First-principles data

formula; symmetry; theory; result
Cd14 Se16 Sn1; Cm, no. 8; r2SCAN+rVV10; bulk modulus 44 GPa
Ag1 Bi5 Ni4; Cmcm, no. 63; r2SCAN+rVV10; volume 20 Å³ per atom